Calculated properties

[r2SCAN+rVV10 shifted to the HSE06 gap] C₂₁H₁₄O₂S [P2₁]: refractive index n (λ → ∞) = 1.99, optical dielectric constant = 3.95, 589 nm refractive index = 1.80, long-wavelength Δn = 0.478, Δn at 589 nm = 0.198, direct-transition absorption onset at α = 1 × 10⁴ cm⁻¹ = 1.82 eV
[r2SCAN shifted to the HSE06 gap] Rb₃Tl₂PuO₆ [C2/m]: refractive index n (λ → ∞) = 2.12, optical dielectric constant = 4.48, 589 nm refractive index = 2.24, long-wavelength Δn = 0.132, Δn at 589 nm = 0.180, V-number = 11
[r2SCAN+rVV10 shifted to the HSE06 gap] ordered Cs₁.₅Na₁.₅Bi [P3m1]: refractive index n (λ → ∞) = 2.93, optical dielectric constant = 8.58, 589 nm refractive index = 2.33, long-wavelength Δn = 0.136, Δn at 589 nm = 0.274, direct-transition absorption onset at α = 1 × 10⁴ cm⁻¹ = 0.70 eV
[r2SCAN+rVV10 shifted to the HSE06 gap] PdF2 [P21/c]: refractive index n (λ → ∞) = 2.02, optical dielectric constant = 4.09, 589 nm refractive index = 2.19, long-wavelength Δn = 0.307, Δn at 589 nm = 0.344, direct-transition absorption onset at α = 1 × 10⁴ cm⁻¹ = 2.76 eV
[r2SCAN+rVV10 shifted to the HSE06 gap] Cs₃Tm₃NpS₈ [R3̄m]: refractive index n (λ → ∞) = 2.10, optical dielectric constant = 4.41, 589 nm refractive index = 2.18, long-wavelength Δn = 0.102, Δn at 589 nm = 0.130, V-number = 18
[r2SCAN+rVV10 shifted to the HSE06 gap] BaSrZnS₃ [Pnma]: refractive index n (λ → ∞) = 2.22, optical dielectric constant = 4.95, 589 nm refractive index = 2.32, long-wavelength Δn = 0.043, Δn at 589 nm = 0.051, V-number = 18
[r2SCAN shifted to the HSE06 gap] Ga7BN8 [Cm]: refractive index n (λ → ∞) = 2.23, optical dielectric constant = 4.98, 589 nm refractive index = 2.29, long-wavelength Δn = 0.024, Δn at 589 nm = 0.026, V-number = 26
[r2SCAN+rVV10 shifted to the HSE06 gap] FrCmSe₄ [P4/nbm]: refractive index n (λ → ∞) = 2.61, optical dielectric constant = 6.81, 589 nm refractive index = 2.97, long-wavelength Δn = 0.463, Δn at 589 nm = 0.732, direct-transition absorption onset at α = 1 × 10⁴ cm⁻¹ = 2.21 eV
[r2SCAN shifted to the HSE06 gap] AgCu2VSe4 [P-42m]: refractive index n (λ → ∞) = 2.74, optical dielectric constant = 7.51, 589 nm refractive index = 3.56, long-wavelength Δn = 0.125, Δn at 589 nm = 0.349, direct-transition absorption onset at α = 1 × 10⁴ cm⁻¹ = 2.09 eV
[r2SCAN shifted to the HSE06 gap] Ca₃AlN₃ [P2₁/c]: refractive index n (λ → ∞) = 2.24, optical dielectric constant = 5.03, 589 nm refractive index = 2.35, long-wavelength Δn = 0.025, Δn at 589 nm = 0.038, V-number = 16
[r2SCAN+rVV10 shifted to the HSE06 gap] KScGeS4 [P21/m]: refractive index n (λ → ∞) = 2.27, optical dielectric constant = 5.16, 589 nm refractive index = 2.39, long-wavelength Δn = 0.142, Δn at 589 nm = 0.181, direct-transition absorption onset at α = 1 × 10⁴ cm⁻¹ = 3.10 eV
[r2SCAN+U shifted to the HSE06 gap] CrSnVO6 [P42nm]: refractive index n (λ → ∞) = 2.60, optical dielectric constant = 6.73, 589 nm refractive index = 2.96, long-wavelength Δn = 0.125, Δn at 589 nm = 0.258, direct-transition absorption onset at α = 1 × 10⁴ cm⁻¹ = 1.96 eV